Task: estimate the r²SCAN result for Sb_Sn in CuHfSn (space group I4/mmm) (substitution level 1/10).
Answer: mean density of states in a window of roughly ±0.4 eV centred on E_F 0.321 states/eV per atom

Task: estimate the GGA-PBEsol result for Ni7Ti (space group P-6m2).
Answer: mean density of states in a window of roughly ±0.4 eV centred on E_F 1.387 states/eV per atom, DOS spin polarization near E_F -23.38 % and maximum local spin moment 0.364 Bohr magnetons

Q: What does r²SCAN+SOC give for neutral Nb_Ta in IrNbTaTi (space group F-43m) (simulation box of 32 atoms)?
A: The mean density of states in a window of roughly ±0.4 eV centred on E_F is 0.772 states/eV per atom.

Q: What does r²SCAN+SOC give for Sr2CaPd3Sb4 (space group P-4m2)?
A: The mean density of states in a window of roughly ±0.4 eV centred on E_F is 0.405 states/eV per atom.